Compound & System & Functional & Remark & Result \\
\hline
interstitial H near the interface of amorphous SiO$_{2}$ on amorphous InGaZnO$_{4}$ (model 2) & 0.4 Å from interface 2 in a-SiO$_{2}$, bonded to 1 O for q = +1 and to 1 Zn for q = -1 & HSE06 & one site in one model; its depth differs with its charge & net spin moment (charge state +1) 0.00 μB; length of the H atom's shortest bond, to O (charge state +1) 0.965 Å; intrinsic atomic orbital (IAO) charge of the H atom (charge state +1) 0.40 e \\
Se-substitutional Co in freestanding ML 2H-WSe$_{2}$ & - & HSE06 & such sites, shapes and spins missed their lab check & net spin moment (charge +1) 2 μB; distance from the Co atom to its nearest neighbour, W (charge +1) 2.63 Å; Bader charge of the Co atom (charge +1) 0.26 e; distance from the Co atom to its nearest neighbour, W (charge 0) 2.54 Å; Bader charge of the Co atom (charge 0) 0.19 e; net spin moment (charge -1) 2 μB \\
one Sb atom on free-standing monolayer 1T-PtS2 with one S vacancy in the upper face & at the transition state for passing through & r2SCAN+rVV10 & - & net spin moment 1 μB \\
threefold-coordinated Si atom with one dangling bond and three C neighbours, near the interface between Al$_{2}$O$_{3}$ and 4H-SiC(0001) & 0.9 Å from the Al$_{2}$O$_{3}$/4H-SiC(0001) Si-face interface (interface 1), on the 4H-SiC side & HSE06 & one site in one model & net spin moment (charge state +1) 0.00 μB; length of the Si atom's shortest bond, to C (charge state +1) 1.793 Å; intrinsic atomic orbital (IAO) charge of the Si atom (charge state +1) 1.22 e \\
Se vacancy with added F near the interface of amorphous HfO2 on monolayer WSe2 & within 1L WSe$_{2}$, 1.6 Å away from interface no. 1 & HSE06+D3(BJ) & one site in one model & net spin moment (charge state 0) 1 μB; length of the F atom's shortest bond, to W (charge state 0) 2.151 Å; intrinsic atomic orbital (IAO) charge of the F atom (charge state 0) -0.53 e; largest Hirshfeld spin of one atom, on W (charge state 0) 0.76 μB \\
H_i near the a-HfO$_{2}$/a-InGaZnO$_{4}$ interface & 3.7 Å from interface 2 in a-HfO$_{2}$, bonded to 1 O for q = +1 and to 2 Hf for q = -1 & HSE06 & one site in one model; its depth differs with its charge & net spin moment (charge state -1) 0.00 μB; length of the H atom's shortest bond, to Hf (charge state -1) 1.942 Å; intrinsic atomic orbital (IAO) charge of the H atom (charge state -1) -0.28 e \\
H_i near the SiO$_{2}$/4H-SiC(1$\bar{1}$00) interface & distance to interface 1 = 2.3 Å, in a-SiO$_{2}$, CN(O) = 1 at q = +1, CN(O) = 1 at q = -1 & HSE06 & one site in one model; its depth differs with its charge & net spin moment (charge state +1) 0.00 μB; length of the H atom's shortest bond, to O (charge state +1) 0.999 Å; intrinsic atomic orbital (IAO) charge of the H atom (charge state +1) 0.40 e \\
interstitial H near SiO$_{2}$-covered polar faces of GaN & depth 5.0 Å in GaN from interface 1 between Ga-face (0001) GaN and SiO$_{2}$, coordinated by 1 N at q = +1, by 3 Ga at q = -1 & HSE06 & one site in one model & net spin moment (charge state 0) 1 μB; intrinsic atomic orbital (IAO) charge of the H atom (charge state 0) 0.05 e; largest Hirshfeld spin of one atom, on H (charge state 0) 0.35 μB \\
near-interface hydrogen interstitial in SiO$_{2}$/Si(001) model 2 & 0.4 Å into Si from interface 2, 2 Si bonds at q = +1, 1 Si bonds at q = -1 & HSE06 & one site in one model & net spin moment (charge state 0) 1 μB; length of the H atom's shortest bond, to Si (charge state 0) 1.47 Å; intrinsic atomic orbital (IAO) charge of the H atom (charge state 0) -0.10 e; largest Hirshfeld spin of one atom, on Si (charge state 0) 0.40 μB \\
O on Se's site in free-standing monolayer 2H-MoSe2 & - & HSE06 & such sites, shapes and spins missed their lab check & net spin moment (charge 0) 0.0 μB; distance from the O atom to its nearest neighbour, Mo (charge 0) 2.04 Å; Bader charge of the O atom (charge 0) -1.10 e \\
O_i near the a-Al$_{2}$O$_{3}$/a-InGaZn$_{4}$O$_{7}$ interface & 7.0 Å into the amorphous InGaZn4O7 from interface 2, bonded to 1 In + 3 Zn at charge +2, bonded to 1 Ga + 2 In + 1 Zn at charge -2 & HSE06 & one site in one model; the defect moves or rebonds away from this site & net spin moment (charge state -1) 1 μB; length of the O atom's shortest bond, to Ga (charge state -1) 1.89 Å; intrinsic atomic orbital (IAO) charge of the O atom (charge state -1) -0.94 e; largest Hirshfeld spin of one atom, on O (charge state -1) 0.76 μB \\
complex of one oxygen vacancy and 2 hydrogen atoms near the a-Al$_{2}$O$_{3}$/a-SiO$_{2}$ interface & in the amorphous Al$_{2}$O$_{3}$, 1.2 Å away from interface 1 & HSE06 & one site in one model; the defect moves or rebonds away from this site & net spin moment (charge state +1) 1 μB; largest Hirshfeld spin of one atom, on H (charge state +1) 0.27 μB \\
near-interface H interstitial at Al$_{2}$O$_{3}$ on Al$_{0.25}$Ga$_{0.75}$N(0001) & 1.2 Å into amorphous Al$_{2}$O$_{3}$ from interface 1, Ga face (0001) of Al$_{0.25}$Ga$_{0.75}$N against Al$_{2}$O$_{3}$, bonded to 1 O at charge +1 and to 1 Al at charge -1 & HSE06 & one site in one model; its depth differs with its charge & net spin moment (charge state -1) 0.00 μB; length of the H atom's shortest bond, to Al (charge state -1) 1.612 Å; intrinsic atomic orbital (IAO) charge of the H atom (charge state -1) -0.27 e \\
vacant O site near the interface of orthorhombic-phase Hf$_{0.5}$Zr$_{0.5}$O$_{2}$(100) on amorphous SiO$_{2}$ & interface 1 + 3.0 Å into o-Hf$_{0.5}$Zr$_{0.5}$O$_{2}$, 2 hafnium + 2 zirconium neighbours & HSE06 & one site in one model & net spin moment (charge state +1) 1 μB; shortest distance across the vacancy, Hf-Hf (charge state +1) 3.56 Å; largest Hirshfeld spin of one atom, on Hf (charge state +1) 0.26 μB \\
Ta/1T-SnS$_{2}$ monolayer with one upper-face S monovacancy (one Ta atom, no substrate) & adsorption from the upper side, relaxed & r2SCAN+rVV10 & - & net spin moment 1 μB \\
interstitial Na atom in Si-rich hydrogenated amorphous silicon nitride (a-SiN:H) containing 13 at.% H & q = 0, ensemble mean over amorphous models, lowest-energy site in each & r²SCAN & the glass is a bond-switching model; charge or spin leaves the guest in some cells & net spin moment 1 μB \\
interstitial H near the interface of pseudomorphic Al0.25Ga0.75N on GaN(0001) & 5.0 Å into the Al0.25Ga0.75N from interface 1, the Ga face, (0001), of GaN against Al0.25Ga0.75N, bonded to 1 Ga + 1 N at charge +1, bonded to 1 Al + 2 Ga at charge -1 & HSE06 & one site in one model & net spin moment (charge state 0) 1 μB; intrinsic atomic orbital (IAO) charge of the H atom (charge state 0) 0.04 e; largest Hirshfeld spin of one atom, on H (charge state 0) 0.35 μB \\
Mg_In + H near the interface of amorphous HfO$_{2}$ on amorphous In$_{3}$GaZn$_{2}$O$_{8}$ & in the amorphous In$_{3}$GaZn$_{2}$O$_{8}$, 3.2 Å away from interface 1 & HSE06 & one site in one model & net spin moment (charge state +2) 0.00 μB \\
H_i near the a-Al$_{2}$O$_{3}$/a-In$_{3}$GaZn$_{2}$O$_{8}$ interface & amorphous Al$_{2}$O$_{3}$ layer, 0.5 Å away from interface 2, bonded to 1 oxygen when the charge is +1, and to 1 indium and 1 zinc when it is -1 & HSE06 & one site in one model & net spin moment (charge state -1) 0.00 μB; length of the H atom's shortest bond, to Zn (charge state -1) 1.702 Å; intrinsic atomic orbital (IAO) charge of the H atom (charge state -1) -0.34 e \\
undercoordinated O with one Hf neighbor near the interface of amorphous HfO$_{2}$ on monolayer MoS$_{2}$ & in the amorphous HfO$_{2}$, 2.0 Å away from interface 1 & HSE06+D3(BJ) & one site in one model & net spin moment (charge state 0) 1 μB; length of the O atom's shortest bond, to Hf (charge state 0) 2.052 Å; intrinsic atomic orbital (IAO) charge of the O atom (charge state 0) -0.46 e; largest Hirshfeld spin of one atom, on O (charge state 0) 0.78 μB \\
C_N defect in a freestanding h-BN monolayer & - & HSE06 & such sites, shapes and spins missed their lab check & net spin moment (charge -1) 0.0 μB; distance from the C atom to its nearest neighbour, B (charge -1) 1.46 Å; Bader charge of the C atom (charge -1) -2.64 e \\
O vacancy with added N near the amorphous HfO$_{2}$/amorphous InGaZn$_{4}$O$_{7}$ interface & in the amorphous InGaZn$_{4}$O$_{7}$, 2.7 Å away from interface 1 & HSE06 & one site in one model & net spin moment (charge state +3) 2 μB; length of the N atom's shortest bond, to O (charge state +3) 1.241 Å; intrinsic atomic orbital (IAO) charge of the N atom (charge state +3) -0.32 e; largest Hirshfeld spin of one atom, on N (charge state +3) 1.10 μB \\
V_Ga decorated with H near the a-HfO$_{2}$/a-InGa$_{3}$Zn$_{2}$O$_{8}$ interface & in the amorphous InGa$_{3}$Zn$_{2}$O$_{8}$, 3.0 Å away from interface 1 & HSE06 & one site in one model & net spin moment (charge state -2) 0.00 μB; length of the H atom's shortest bond, to O (charge state -2) 0.997 Å; intrinsic atomic orbital (IAO) charge of the H atom (charge state -2) 0.38 e \\
an O vacancy with added 2 F near the interface of amorphous Al2O3 on amorphous InGaZnO4 & 2.0 Å into the amorphous Al2O3 from interface 1 & HSE06 & one site in one model & net spin moment (charge state 0) 0.00 μB \\
Ta on Zr's site beside an adatom of H in free-standing monolayer 1T-ZrS2 & - & HSE06 & such sites, shapes and spins missed their lab check & net spin moment (charge +1) 1 μB; distance from the Ta atom to its nearest neighbour, S (charge +1) 2.41 Å; Bader charge of the Ta atom (charge +1) 2.12 e; distance from the H atom to its nearest neighbour, S (charge +1) 1.34 Å; height of the H atom above the sheet's outer atomic plane (charge +1) 1.26 Å; Bader charge of the H atom (charge +1) 0.08 e \\
C on Se's site in free-standing monolayer 1T-PtSe2 & - & HSE06 & such sites, shapes and spins missed their lab check & net spin moment (charge -1) 1 μB; distance from the C atom to its nearest neighbour, Pt (charge -1) 2.10 Å; Bader charge of the C atom (charge -1) -0.33 e \\
Hf_Zr in free-standing monolayer 1T-ZrSe$_{2}$ & - & HSE06 & such sites, shapes and spins missed their lab check & net spin moment (charge +2) 0.0 μB; distance from the Hf atom to its nearest neighbour, Se (charge +2) 2.61 Å; Bader charge of the Hf atom (charge +2) 2.12 e; net spin moment (charge 0) 0.0 μB; distance from the Hf atom to its nearest neighbour, Se (charge 0) 2.68 Å; Bader charge of the Hf atom (charge 0) 2.14 e \\
Ge on Ga's site in free-standing monolayer GaTe & - & HSE06 & such sites, shapes and spins missed their lab check & net spin moment (charge -1) 0.0 μB; distance from the Ge atom to its nearest neighbour, Ga (charge -1) 2.56 Å; Bader charge of the Ge atom (charge -1) 0.32 e \\
near-interface V_N in a SiO$_{2}$/Si$_{3}$N$_{4}$ stack & a-Si$_{3}$N$_{4}$ side, 3.6 Å from interface 2, site with 3 Si nearest neighbors & HSE06 & one site in one model & net spin moment (charge state +1) 0.00 μB; shortest distance across the vacancy, Si-Si (charge state +1) 3.25 Å \\
silicon dangling bond back-bonded to three oxygen atoms near the interface of SiO$_{2}$ with Si$_{0.5}$Ge$_{0.5}$(001) coherently strained to Si & in the amorphous SiO$_{2}$, 3.2 Å away from interface 2 & HSE06 & one site in one model & net spin moment (charge state +1) 0.00 μB; length of the Si atom's shortest bond, to O (charge state +1) 1.548 Å; intrinsic atomic orbital (IAO) charge of the Si atom (charge state +1) 1.93 e \\
adsorbed F atom (F_ad) on free-standing monolayer 1T-HfSe$_{2}$ & - & HSE06 & such sites, shapes and spins missed their lab check & net spin moment (charge -1) 0.0 μB; distance from the F atom to its nearest neighbour, Hf (charge -1) 1.92 Å; height of the F atom above the sheet's outer atomic plane (charge -1) 1.16 Å; Bader charge of the F atom (charge -1) -0.72 e \\
adsorbed Bi atom (Bi_ad) on free-standing monolayer 1T-PtS$_{2}$ & - & HSE06 & such sites, shapes and spins missed their lab check & net spin moment (charge +2) 1 μB; distance from the Bi atom to its nearest neighbour, S (charge +2) 2.63 Å; height of the Bi atom above the sheet's outer atomic plane (charge +2) 2.04 Å; Bader charge of the Bi atom (charge +2) 1.10 e; net spin moment (charge +1) 2 μB; distance from the Bi atom to its nearest neighbour, S (charge +1) 2.58 Å \\